Calculated properties

[GGA-PBEsol] rhombohedral TiMoC₂ (space group R3̄m, No. 166), (101̄0) surface, 5.3 Å film: surface energy = 3.51 J/m^2
[PET-OMat-S (machine-learned potential)] K2Ni3Se4 (space group Fddd), (010) surface, 10.4 Å film: surface energy = 0.65 J/m^2
[N12] Ta4WMo (space group P4/mmm), (110) surface, 6.8 Å film: average DOS within approximately ±0.2 eV of the Fermi level = 1.145 states/eV per atom
[PBEsol+DMFT] tetragonal V₃Mn₂Co (space group P4/mmm, No. 123), neutral manganese on the cobalt site, 24-atom cell: largest local d moment surviving at long times in the paramagnet = 0.829 μB, highest instantaneous on-site magnetic moment of the d electrons = 1.936 μB
[GGA-PBEsol] tetragonal Mn₂Fe₂PdNi₃ (space group P4/mmm, No. 123) (remark: without LO-TO splitting): maximum zone-center phonon frequency (no LO-TO splitting) = 279 cm⁻¹
[SevenNet-0 (machine-learned potential)] tetragonal RuRh₄ (space group I4/m, No. 87), (001) surface, 7.5 Å film: surface energy = 1.93 J/m^2
[GGA-PBEsol] monoclinic Ti₈C₆SbAs (space group P2/m, No. 10): volume = 11.9 A^3/atom
[vdW-DF3-opt2] monoclinic Sc₆Zn₂CS (space group C2/m, No. 12): average DOS within approximately ±0.4 eV of the Fermi level = 0.886 states/eV per atom
[r²SCAN] tetragonal Be₁₂W (space group I4/mmm, No. 139), neutral tungsten vacancy, 52-atom cell: average DOS within approximately ±0.4 eV of the Fermi level = 0.156 states/eV per atom
[GGA-PBEsol] trigonal Co₂In₃ (space group P3̄m1, No. 164): aggregate shear-wave velocity V_S = 2.482 km/s, θ_D^el = 320.1 K
[HSE06] tetragonal LaNb₂Al₄ (space group I4/mmm, No. 139), (100) surface, 10.5 Å film (remark: doubtful: it includes the strain energy of another functional's geometry): surface energy = 1.66 J/m^2
[HSE06] rhombohedral FeCo₂Ni (space group R3m, No. 160), (112̄0) surface, 6.2 Å film (remark: doubtful: the run may have ended in a false, metastable or unconverged electronic or spin state): electron work function = 4.10 eV
[GGA-PBEsol] orthorhombic HfCuGaAl (space group Pmmm, No. 47), neutral copper on the aluminum site, 32-atom cell: average DOS within approximately ±0.4 eV of the Fermi level = 0.395 states/eV per atom
[GGA-PBEsol] tetragonal Ta₄RhCo (space group P4/mcc, No. 124), iron dopant on a cobalt site, 1 in 4: average DOS within approximately ±0.4 eV of the Fermi level = 0.876 states/eV per atom
[GGA-PBEsol] orthorhombic Ca₃MnCo₂Ru₃P₆ (space group F222, No. 22): heat of formation = -0.93 eV/atom
[r2SCAN+SOC] tetragonal Nb₄O₅ (space group P4₂/nmc, No. 137), vanadium dopant on a niobium site, 1 in 16 (remark: doubtful: it includes the strain energy of another functional's geometry): substitutional energy = 0.57 eV
[r²SCAN] tetragonal Mg₅Pd (space group P4/mmm, No. 123): average DOS within approximately ±0.4 eV of the Fermi level = 0.335 states/eV per atom
[GGA-PBEsol] Hg2SnSiAs4 (space group I-4), (100) surface, 15.0 Å film: surface energy = 0.55 J/m^2
[r2SCAN-L] orthorhombic BaMgF₄ (space group Cmcm, No. 63), (010) surface, 21.6 Å film: conduction band minimum below the vacuum level = 1.08 eV
[GGA-PBEsol] CaNi2RuO6 (space group R3), Al substituting for Ru, 1 in 4 (remark: doubtful): average DOS within approximately ±0.4 eV of the Fermi level = 0.514 states/eV per atom, spin polarization around the Fermi energy = 1.82 %, total spin magnetic moment of the cell = 2.628 μB, maximum local spin moment = 1.106 μB
[HSE06] monoclinic Sr₂IrGa₂ (space group C2/m, No. 12), (010) surface, 6.5 Å film: electron work function = 3.27 eV
[r²SCAN] Hf2Ta3 (space group C2/m), (001) surface, 11.6 Å film: surface energy = 2.27 J/m^2
[HSE06] ZrSi2C3 (space group Pmm2), neutral Zr interstitial, 24-atom cell, from the pure elements (remark: doubtful: it includes the strain energy of another functional's geometry): ΔE_f = 1.95 eV
[HISS] monoclinic Ti₂TaNb₈ (space group C2/m, No. 12), (110) surface, 8.6 Å film: electron work function = 3.74 eV